[TASK] La4Ba3Se9 [#146] (remark: doubtful): directionally averaged hole effective mass (harmonic mean) = 1.989 m₀
[TM] GaPS2Se2 [#5]: directionally averaged hole effective mass (harmonic mean) = 0.660 m₀
[r2SCAN] NbCu3SeTe3 [#160]: directionally averaged hole effective mass (harmonic mean) = 0.413 m₀
[WC] Sr2Lu2Cu2Se3S3 [Cm]: directionally averaged hole effective mass (harmonic mean) = 0.506 m₀
[vdW-DF2] InCsS2 [#166] (remark: doubtful): directionally averaged hole effective mass (harmonic mean) = 0.597 m₀
[r2SCAN] LuNaTe2 [#166]: directionally averaged hole effective mass (harmonic mean) = 0.327 m₀, highest zone-center phonon frequency of the computed cell = 159.9 cm-1
[TASK] Zn5CdSSe5 [#8]: directionally averaged hole effective mass (harmonic mean) = 0.498 m₀
[r2SCAN] BeHgCd2S4 [#25] (remark: doubtful): directionally averaged hole effective mass (harmonic mean) = 0.436 m₀
[r2SCAN+D3(BJ)] Cs2RuO2Cl4 [I4/mmm]: directionally averaged hole effective mass (harmonic mean) = 3.272 m₀
[r2SCAN] Al4SbBi3 [#215]: directionally averaged hole effective mass (harmonic mean) = 0.075 m₀
[PBEsol] VSrO2 [#12] (remark: doubtful: the gap is so narrow that the bands may be inverted): directionally averaged hole effective mass (harmonic mean) = 1.828 m₀
[MGGAC] W2BiAuO8 [#2]: directionally averaged hole effective mass (harmonic mean) = 2.778 m₀
[PBEsol+SOC] TiGeO4 [#119], (001) biaxial strain, ε = +2.4%: directionally averaged hole effective mass (harmonic mean) = 1.709 m₀
[PBEsol] SrBa2B2O6 [#12] (remark: doubtful): directionally averaged hole effective mass (harmonic mean) = 1.771 m₀
[r2SCAN] CaSrBa2Se4 [#65]: directionally averaged hole effective mass (harmonic mean) = 0.485 m₀, highest zone-center phonon frequency of the computed cell = 172.6 cm-1, enthalpy of mixing ΔH_mix from the Cmmm end members Ba3CaSe4 and Sr3CaSe4 = 34.84 meV/atom
[AM05] LuYLiF7 [#38] (remark: doubtful): directionally averaged hole effective mass (harmonic mean) = 3.264 m₀
[r2SCAN] Al3GaSbAs3 [#160]: directionally averaged hole effective mass (harmonic mean) = 0.205 m₀
[PBEsol] Ca4As2ClI [R-3m]: directionally averaged hole effective mass (harmonic mean) = 0.556 m₀, modulus of rigidity (Hill average) = 20.59 GPa, Young's modulus E in the Hill approximation = 51.55 GPa, elastic stiffness constant C11 = 70.32 GPa, elastic stiffness constant C12 = 23.43 GPa
[PBEsol] Cs3ScF6 (cesium hexafluoroscandate) [#87]: directionally averaged hole effective mass (harmonic mean) = 4.900 m₀, highest zone-center phonon frequency of the computed cell = 485.9 cm-1
[PBEsol] Al4AsP3 [#156]: directionally averaged hole effective mass (harmonic mean) = 0.363 m₀, modulus of rigidity (Hill average) = 42.44 GPa, Young's modulus E in the Hill approximation = 108.8 GPa, elastic stiffness constant C11 = 146.0 GPa, elastic stiffness constant C12 = 58.32 GPa
[PBEsol] Al2AgLiTe3Se [#8]: directionally averaged hole effective mass (harmonic mean) = 0.561 m₀, modulus of rigidity (Hill average) = 15.46 GPa, Young's modulus E in the Hill approximation = 41.26 GPa, highest zone-center phonon frequency of the computed cell = 378.6 cm-1, enthalpy of mixing ΔH_mix from the I-42m end members LiAgAl2Se4 and LiAgAl2Te4 = 6.787 meV/atom, polycrystalline Poisson's ratio ν (Hill average) = 0.334
[PBEsol+U] ZnCd3STe3 [R3m]: directionally averaged hole effective mass (harmonic mean) = 0.145 m₀
[r2SCAN+SOC] SnHfSSe3 [#8]: directionally averaged hole effective mass (harmonic mean) = 0.419 m₀
[LDA] NaLiSe [P4/nmm] (remark: doubtful): directionally averaged hole effective mass (harmonic mean) = 0.552 m₀